DFT results

Y<sub>2</sub>Cu<sub>3</sub> (space group Cmcm) by r2SCAN -> mean Bader basin volume V<sub>Bader</sub> of Y 16.9 Å^3, mean Bader basin volume V<sub>Bader</sub> of Cu 21.4 Å^3
Ba<sub>8</sub>CuN<sub>2</sub> (space group C2/m) by r2SCAN+rVV10 -> mean Bader basin volume V<sub>Bader</sub> of Ba 57.9 Å^3, mean Bader basin volume V<sub>Bader</sub> of Cu 44.5 Å^3, mean Bader basin volume V<sub>Bader</sub> of N 25.1 Å^3
V<sub>5</sub>Ge (space group Cmmm) by r2SCAN -> mean Bader basin volume V<sub>Bader</sub> of V 12.4 Å^3, mean Bader basin volume V<sub>Bader</sub> of Ge 18.3 Å^3
C<sub>8</sub>H<sub>16</sub>CuN<sub>8</sub>Pt (space group P-1) by r2SCAN+rVV10 -> mean Bader basin volume V<sub>Bader</sub> of Cu 9.9 Å^3, mean Bader basin volume V<sub>Bader</sub> of Pt 22.3 Å^3, mean Bader basin volume V<sub>Bader</sub> of C 9.4 Å^3, mean Bader basin volume V<sub>Bader</sub> of N 16.8 Å^3, mean Bader basin volume V<sub>Bader</sub> of H 5.1 Å^3
Rb<sub>4</sub>Au<sub>7</sub>Sn<sub>2</sub> (space group R-3m) by r2SCAN -> mean Bader basin volume V<sub>Bader</sub> of Rb 29.3 Å^3, mean Bader basin volume V<sub>Bader</sub> of Au 31.6 Å^3, mean Bader basin volume V<sub>Bader</sub> of Sn 28.6 Å^3
SrGaO<sub>2</sub>Cl (space group C2/m) by r2SCAN -> mean Bader basin volume V<sub>Bader</sub> of Sr 17.8 Å^3, mean Bader basin volume V<sub>Bader</sub> of Ga 8.4 Å^3, mean Bader basin volume V<sub>Bader</sub> of O 14.8 Å^3, mean Bader basin volume V<sub>Bader</sub> of Cl 32.8 Å^3
ZrCuAu (space group I4mm) by r2SCAN -> mean Bader basin volume V<sub>Bader</sub> of Zr 14.1 Å^3, mean Bader basin volume V<sub>Bader</sub> of Cu 15.0 Å^3, mean Bader basin volume V<sub>Bader</sub> of Au 22.3 Å^3
Pt<sub>5</sub>Cu<sub>2</sub> (space group C2/c) by r2SCAN -> mean Bader basin volume V<sub>Bader</sub> of Pt 16.0 Å^3, mean Bader basin volume V<sub>Bader</sub> of Cu 10.2 Å^3
SrGeO<sub>3</sub> (space group P-1) by r2SCAN -> mean Bader basin volume V<sub>Bader</sub> of Sr 17.5 Å^3, mean Bader basin volume V<sub>Bader</sub> of Ge 8.0 Å^3, mean Bader basin volume V<sub>Bader</sub> of O 16.6 Å^3
ScZr3Al2 (space group Pnma) by r2SCAN -> mean Bader basin volume V<sub>Bader</sub> of Sc 14.0 Å^3, mean Bader basin volume V<sub>Bader</sub> of Zr 20.9 Å^3, mean Bader basin volume V<sub>Bader</sub> of Al 24.3 Å^3
Tl<sub>3</sub>Bi<sub>3</sub>TiS<sub>8</sub> (space group R-3m) by r2SCAN+rVV10 -> mean Bader basin volume V<sub>Bader</sub> of Tl 29.9 Å^3, mean Bader basin volume V<sub>Bader</sub> of Bi 21.8 Å^3, mean Bader basin volume V<sub>Bader</sub> of Ti 9.4 Å^3, mean Bader basin volume V<sub>Bader</sub> of S 28.2 Å^3
PtAu<sub>5</sub> (space group Cmmm) by r2SCAN -> mean Bader basin volume V<sub>Bader</sub> of Pt 17.6 Å^3, mean Bader basin volume V<sub>Bader</sub> of Au 17.2 Å^3